Calculated properties

Formula; Space group; Case; Method; Remark; Result; lab value
ZrY2CaO6; R3, No. 146; Y_Ca center, optimal growth conditions for forming the defect; r2SCAN with HSE06 band edges; -; "formation energy with Fermi level at valence band top (charge +1) -4.54 eV; formation energy with Fermi level at valence band top (charge 0) 0.80 eV; formation energy with Fermi level at valence band top (charge -2) 12.94 eV; formation energy with Fermi level at valence band top (charge -3) 19.25 eV"; -
AlPt3O8; R-3m, No. 166; -; r2SCAN+rVV10; -; "nearest neighbours (Al–O) 1.94 Å; nearest neighbours (Pt–O) 2.00 Å"; -
HgZnS2; Pmn21; S on Hg's site; r2SCAN with HSE06 band edges; further charges may be stable; emission width at 300 K (electron capture at charge +1) 0.39 eV; -
AgGa0.233In0.767O2; R-3m, No. 166; random alloy; HSE06; -; computed band gap 1.66 eV; -
Ge5Si11; P1; (010) surface, ending in Ge over Ge, Si and Si; r2SCAN; -; work function 4.54 eV; -
CrNb2Te6; P-1; -; r2SCAN+rVV10; -; "exfoliation energy 22.2 meV/Å²; exfoliation energy 88 meV/atom; exfoliation energy from a better stacking 23.0 meV/Å²; layer states at Fermi level 0.30 per eV per atom; layer work function 5.01 eV"; -
Cs2GeSe3 (20-1) surface; C2/m, No. 12; top layer Cs, then Se; r2SCAN+rVV10; -; outer atoms move out from slab middle (Cs) -0.37 Å; -
orthorhombic GeS; Pnma; Ga on Ge's site; r2SCAN+rVV10 with HSE06 band edges; -; "transition level above valence band (+1/0) 0.34 eV; transition level below conduction band (+1/0) 1.35 eV; transition level above valence band (0/-1) 0.64 eV; transition level below conduction band (0/-1) 1.05 eV"; -
Cu5Bi2B4O14; P-1, No. 2; -; r2SCAN; -; net moment 0.04 μB/atom; -
cubic diamond (C); -; Si_C–Ge_C center; HSE06; shallow levels aren't counted; "highest stable charge 1 e; lowest stable charge 0 e"; -
Au5Ba (10-10) surface; P6/mmm, No. 191; top layer half a layer of Au, then 2 Au; r2SCAN; -; work function 4.83 eV; -
beta-K2SO4-type Ba2SiO4 (001) surface; -; top layer Ba, then 2 O, from the bulk band edges; HSE06; -; ionization energy 5.03 eV; -
ordered Mg0.2Hg0.4Cd0.4Se (100) surface; I-4m2, No. 119; top layer MgHg2Cd2Se5, then MgHg2Cd2Se5; r2SCAN+rVV10; -; surface energy 0.43 J/m2; -
ZnCaO2; Pna2_1, No. 33; N_O center, Wyck. 4a, frac. coords. 0.1 0.14 0.45; HSE06; -; "transition level above valence band (+1/0) 0.78 eV; transition level below conduction band (+1/0) 3.07 eV; transition level above valence band (0/-1) 2.17 eV; transition level below conduction band (0/-1) 1.67 eV"; -
ordered CuAlTe1.5S0.5; C2, No. 5; Va_Cu center, optimal growth conditions for forming the defect; r2SCAN+rVV10 with HSE06 band edges; -; "formation energy with Fermi level at valence band top (charge 0) 0.86 eV; formation energy with Fermi level at valence band top (charge -1) 0.92 eV"; -
Nb2Rh2GaSb; I-42d; (101) surface, ending in half a plane of Rh over NbSb, Rh and NbGa, from the bulk band edges; HSE06; -; electron affinity 3.61 eV; -
PtU2C2 (001) surface; I4/mmm, No. 139; top layer half a layer of Pt, then U; r2SCAN; -; surface energy 1.94 J/m2; -
BeMgO2; Pna2_1, No. 33; Va_O center, Wyck. 4a, frac. coords. 0.11 0.15 0.43; HSE06; further charges may be stable; "transition level above valence band (+2/+1) 3.24 eV; transition level below conduction band (+2/+1) 3.31 eV; transition level above valence band (+1/0) 4.02 eV; transition level below conduction band (+1/0) 2.53 eV"; -
Zr0.875Ti0.125O2; P2_1/c, No. 14; random alloy; r2SCAN; -; energy of formation -3.67 eV/atom; -
α-Si3N4; P31c; (0001) surface, ending in 3 N over 3 Si, from the bulk band edges; HSE06; -; electron affinity 1.65 eV; Si3N4 (amorphous): electron affinity 2.1 eV
(Bi0.75Sb0.25)2S3; Pnma, No. 62; random alloy; r2SCAN+rVV10; -; energy of formation -0.42 eV/atom; -
K2Te3 (201) surface; Pnma, No. 62; top layer 2 Te, then Te; r2SCAN+rVV10; -; surface energy 0.27 J/m2; -
wolframite-type ScTaO4; P2/c; N on O's site, site 4g at 0.28 0.39 0.06; r2SCAN with HSE06 band edges; -; "unpaired electrons (charge +3) 0.00; unpaired electrons (charge +1) 0.00; unpaired electrons (charge 0) 1; unpaired electrons (charge -1) 0.00"; -
monoclinic Ta6S; -; neutral Va_S center, S-rich chemical potentials; r2SCAN; -; defect formation energy 3.48 eV; -